| crystal | space group | case | theory | result |
|---|---|---|---|---|
| Sn<sub>2</sub>Te<sub>2</sub>Se | Pnma, #62 | - | HSEsol | total magnetic moment per atom 0.00 Bohr magnetons per atom |
| HfRhSi | Pnma, #62 | (1 0 1) slab | r2SCAN | E<sub>vac</sub> − E<sub>F</sub> 3.78 eV |
| SrAl4 | I4/mmm | (110) surface | r²SCAN+rVV10 | surface energy σ 1.05 J/m^2 |
| LaGaSe<sub>2</sub> | R-3m, #166 | (0001) slab | band alignment in G0W0 (on r²SCAN's bands) | IP (G0W0) 5.15 eV; EA (G0W0, most stable surface) 3.51 eV |
| SrAu<sub>2</sub>Ge<sub>2</sub> | I4/mmm, #139 | - | r2SCAN | phonon-limited resistivity at room temperature along the most conductive direction (r2SCAN) 15.20 uOhm cm; ρ<sub>max</sub>/ρ<sub>min</sub> over crystal directions in r2SCAN 1.99; ρ<sub>ph</sub>(77 K) from Ziman's formula with r2SCAN 4.97 uOhm cm; temperature coefficient of the phonon-limited resistivity at room temperature in r2SCAN 0.343 % per K; τ<sub>Drude</sub> (300 K, r2SCAN) 6.4 fs; unscreened plasma frequency ω<sub>p</sub> from the r²SCAN functional 5.78 eV |
| BiScTe<sub>3</sub> | R3m, #160 | scheme: MBD-FI, parts: layers | HSE06+TS (on r²SCAN+rVV10's structures) | interlayer binding energy at the HSE06+TS level 25.2 meV/Å^2 |
| delafossite AgScO2 | R-3m | - | DD-r²SCANH with spin-orbit coupling | difference between the lowest direct and fundamental band gaps (E<sub>dir</sub> − E<sub>g</sub>) in DD-r2SCANH 0.67 eV |
| SrNiSn3 | I4mm | - | r2SCAN | density ρ 6.80 g/cm^3; decomposition energy (negative if stable) 7 meV atom⁻¹; cohesion energy 3.68 eV per atom; density of states at the Fermi energy 0.34 per eV per atom |
| YCl | R-3m, #166 | - | r²SCAN+rVV10 | isolated-layer ionization energy IE (work function if metallic) 3.93 eV; work function difference ΔΦ between the two faces of a free-standing layer 0.00 eV; calculated E<sub>g</sub>(monolayer) − E<sub>g</sub>(bulk) 0.00 eV; isolated-layer net areal moment density m/A 14.3 μB per nm²; E<sub>exf</sub> 13.7 meV/Å^2 |
| Ga2AlN3 | Cmc21 | - | the study of doping limits (r²SCAN, against HSE06's band edges) | p-type pinning level E<sub>pin</sub> − E<sub>VBM</sub> 0.28 eV; n-type dopability limit below the conduction-band minimum (CBM) -0.665 eV |
| C<sub>5</sub>H<sub>4</sub>O<sub>3</sub>N<sub>2</sub>S<sub>2</sub> | P-1, #2 | - | HSE06 | calculated band gap 3.04 eV |
| GaGeO<sub>3</sub> | P-31m, #162 | N replacing O | the study of a defect (r²SCAN, along one configuration coordinate) | Huang-Rhys factor of the defect 18.1; acceptor emission bandwidth at RT 0.597 eV |